Calculations on K3Na3Bi2 (P4/nmm, no. 129) with r²SCAN+rVV10 yield a net magnetic moment of 0.0 μB per atom. With r²SCAN+rVV10, we obtain for the (01-11) surface plane of LiBiSe2 (P3m1, no. 156) a surface energy of 0.4 J/m². Calculations on Zn5Be4Fe3Si6O24 (P1, no. 1) with r²SCAN+U yield a density of 3.84 g/cm³ and an energy above competing phases of 19 meV/atom. With HSE06, we obtain for Ag3Sn5P6 (I-43m, no. 217) a calculated band gap of 1.0 eV. Calculations on Dy2MgPd2 (P4/mbm, no. 127) with r²SCAN yield a resistivity at 300 K of a square wire 8 nm wide in r2SCAN of 43.8 μΩ cm. With r²SCAN, we obtain for Y4Pt4O13 (Imm2, no. 44) a net magnetic moment of 0.0 μB per atom. With AMSET without the carriers' screening of phonons (r²SCAN's bands fitted to HSE06's, with spin-orbit coupling), we obtain for NiGeS (P2_13, no. 198) (temperature: 600, bands: hse06, carriers: holes, doping: 19) a mobility of holes at 600 K by AMSET of 190 cm²/(V s), a mobility of holes at 600 K by AMSET along the second-best axis of 190 cm²/(V s), a share of polar phonons in the pure crystal's scattering of holes at 600 K of 83 %, a rate at which polar phonons scatter holes in the pure crystal at 600 K of 19.6 per ps, a mobility with 10¹⁹ holes per cm³ at 600 K by AMSET of 175 cm²/(V s) and a conductivity with 10¹⁹ holes per cm³ at 600 K by AMSET of 777 S/cm. With PBEsol, we obtain for BaRu2Ge2 (I4/mmm) a volume of 20 Å³ per atom. With PBEsol, we obtain for the (100) surface plane of GaHf2TaO8 (I-42m, no. 121) a surface energy of 1.4 J/m². With r²SCAN, we obtain for TiNb4 (I4/m, no. 87) a calculated band gap of 0.0 eV. Calculations on NaBa4Be2Zr2B6O18ICl2 (P42nm) with r²SCAN yield a largest longitudinal piezoelectric stress coefficient of 1.47 C/m², a largest longitudinal piezoelectric strain coefficient of 22.4 pC/N, a largest longitudinal piezoelectric voltage coefficient of 184.4 mV m/N, a largest piezoelectric shear coefficient of 22.8 pC/N, a hydrostatic piezoelectric coefficient of 10.6 pC/N and a largest coupling of a longitudinal thickness vibration of 22.8 %. With r²SCAN+U, we obtain for Lu4HfTi3O14 (R-3m) a formation energy of -3.7 eV per atom. With r²SCAN, we obtain for CuAu2NbTe4 (P-42m, no. 111) a formation energy of -0.3 eV per atom. Calculations on Hf3ZrC4 (Pm-3m, no. 221) with r²SCAN yield a formation energy of -1.1 eV per atom. With r²SCAN, we obtain for FeRu3Si6 (Pbcn, no. 60) a volume of 13 Å³ per atom. With HSE06, we obtain for NaTl2BiF6 (P2_1/c, no. 14) a calculated band gap of 5.2 eV. Calculations on Pb4Zr3TiO12 (PZT 75/25) (P2_1, no. 4) with HSE06 yield a net magnetic moment of 0.0 μB per atom. With r²SCAN+rVV10, we obtain for Cd5P2I4 (P31m, no. 157) a shear modulus of 10 GPa and a Young's modulus of 26 GPa. Calculations on the (110) surface plane of ZnIr2Se4 (Fd-3m, no. 227) with r²SCAN+rVV10 (remark: may be polar) yield a surface energy of 1.2 J/m². With r²SCAN, we obtain for the (100) surface of MgAgSb (F-43m) a surface energy of 0.7 J/m². Calculations on YOI (yttrium oxyiodide) (P4/nmm, no. 129) with r²SCAN+rVV10 yield a volume of 24 Å³ per atom. With r²SCAN, we obtain for LiNiGaAl (F-43m) a net magnetic moment of 0.0 μB per atom. With HSE06+D3, we obtain for KZnGaAs2 (Pnma, no. 62) a calculated least direct gap of 0.83 eV, a density of 4.91 g/cm³ and an energy above competing phases of 9 meV/atom. With r²SCAN, we obtain for weissbergite (TlSbS2) (P-1) a shear modulus of 9 GPa and a Young's modulus of 23 GPa.